compound	system	functional	remark	result
an O vacancy near the interface of amorphous HfO2 on amorphous SiO2 (model 2)	1.2 Å into the amorphous SiO2 from interface 1, total charge 0, reaction: Si-Si + HF → Si-F + H-Si	r2SCAN+rVV10	one path at one site in one model; an end point may not be fully relaxed; may include a change elsewhere in the stack; the reactants have a lower arrangement; not checked against measurements	barrier for the forward reaction 1.57 eV
DB_Si (Ge2Si back-bond configuration) near the Si₀.₇₅Ge₀.₂₅(001)/SiO₂/HfO₂ interface (Si₀.₇₅Ge₀.₂₅ at the in-plane lattice constant of Si)	0.6 Å into the Si0.75Ge0.25 from interface 4, the lower (001) face of Si0.75Ge0.25 against SiO2, total charge 0, reaction: Si-H + H2O → Si-OH + H2	r2SCAN+rVV10	one path at one site in one model; not checked against measurements	barrier for the forward reaction 1.54 eV; energy of the transition state relative to the final state 1.71 eV; ΔE_rxn -0.17 eV
SiO₂ on a Si(001) substrate (model #3)	Si dangling bond (backed by three Si, a centre of the Pb family) near the interface, 0.9 Å into the Si from interface 1, total charge 0, reaction: Si-H + H2O → Si-OH + H2	RPBE	one path at one site in one model; the reactants have a lower arrangement; not checked against measurements	barrier for the forward reaction 1.11 eV; ΔE_rxn -0.58 eV
unsaturated bond on a Ge atom bonded to three other Ge atoms, close to the interface of GeO₂ on Ge(001)	1.5 Å into the Ge from interface 2, total charge 0, reaction: Ge-H + H2O → Ge-OH + H2	HISS	one path at one site in one model; not checked against measurements	barrier for the forward reaction 2.18 eV
SiO₂ on strained Si₀.₇₅Ge₀.₂₅(110), lattice-matched in-plane to Si	Si dangling bond (backed by three Si, a centre of the Pb family) near the interface, 0.9 Å into the Si0.75Ge0.25 from interface 1, total charge 0, reaction: Si-H + HF → Si-F + H2	r2SCAN+rVV10	one path at one site in one model; not checked against measurements	barrier for the forward reaction 1.63 eV; energy of the transition state relative to the final state 2.15 eV; ΔE_rxn -0.52 eV
threefold-coordinated Si atom bonded to two Si and one O, close to the HfO₂/Si(001) interface	0.4 Å into the Si from interface 1, the upper (001) face of Si against HfO2, total charge -1, reaction: Si-H → H in one of that atom's back bonds	HISS	one path at one site in one model; a carrier stays in the bands, so the reacting atoms have another charge; the same calculation in HSE06 missed its lab check	barrier for the forward reaction 2.16 eV; energy of the transition state relative to the final state 0.12 eV; ΔE_rxn 2.04 eV
threefold-coordinated Si atom bonded to two Si and one O, close to the HfSiO₄/Si(001) interface	0.7 Å into the Si from interface 1, the upper (001) face of Si against HfSiO4, total charge 0, reaction: Si-H → H in one of that atom's back bonds	HSE06	one path at one site in one model; this method missed its lab check	barrier for the forward reaction 2.04 eV
an O vacancy near the interface of amorphous SiO2 on β-Ga2O3(-201)	5.1 Å into the amorphous SiO2 from interface 1, total charge 0, reaction: Si-Si + H2 → Si-H + H-Si	r2SCAN+rVV10	one path at one site in one model; the reactants have a lower arrangement; not checked against measurements	barrier for the forward reaction 1.74 eV; ΔE_rxn -0.79 eV
a regular O atom near the interface of amorphous SiO2 on rutile SnO2(101)	0.3 Å into the rutile SnO2 from interface 1, total charge +1, reaction: O-H → H on another O, sought towards the channel's middle	HISS	one path at one site in one model; the reactants have a lower arrangement; not checked against measurements	barrier for the forward reaction 0.44 eV; ΔE_rxn -0.83 eV
a Si dangling bond (backed by three C) near the interface of SiO2 on the polar faces of 4H-SiC	0.8 Å into the 4H-SiC from interface 1, the Si face, (0001), of 4H-SiC against SiO2, total charge 0, reaction: Si• + H2S → Si-SH + H	LC-ωPBE	one path at one site in one model; more than one step, with one saddle converged; not checked against measurements	barrier for the forward reaction 1.71 eV; energy of the transition state relative to the final state 0.15 eV
regular Hf–O bond near the HfO₂/GaAs(110) interface	1.8 Å into the amorphous HfO2 from interface 1, the upper (110) face of GaAs against HfO2, total charge 0, reaction: Hf-O + H2 → Hf-H + H-O	RPBE	one path at one site in one model; the reactants have a lower arrangement; not checked against measurements	barrier for the forward reaction 1.01 eV
missing oxygen atom near the interface of o-Hf₀.₅Zr₀.₅O₂(100) on a-Al₂O₃	0.0 Å into the amorphous Al2O3 from interface 1, total charge +2, reaction: H in the O vacancy + H on a nearby anion → the vacancy + H2	HISS	one path at one site in one model; not checked against measurements	barrier for the forward reaction 1.25 eV; energy of the transition state relative to the final state 0.22 eV; ΔE_rxn 1.03 eV